When Ir at the (530)[001] Σ17 symmetric tilt GB in bcc Mo (ground-state solute position, one solute per 0.87 nm² of boundary) is calculated with r2SCAN meta-GGA, the shortest Ir-Mo distance from the solute is 2.50 Å, the Bader charge of the Ir solute is -1.39 e and the Voronoi volume of the Ir solute is 16.0 Å³.